DFT results

[PBEsol on HSE06 geometries] o-HfO2 (space group Pca2_1), O_i–O_i complex, charge +1, spin 1/2, about C1 symmetry, nucleus: O with 3 Hf at 2.06 to 2.18 Å, 3.36 Å from the atom with the most spin (remark: this charge is never the stable one; the electron may be partly the host's own): isotropic hyperfine parameter a for ¹⁷O = -2.93 MHz, ¹⁷O dipolar hyperfine coupling T (A∥ = a_iso + 2T) = -4.06 MHz, ¹⁷O quadrupole coupling constant = 1.46 MHz, ∫(ρ↑ − ρ↓) dV over the atom's Voronoi cell = 0.025 electrons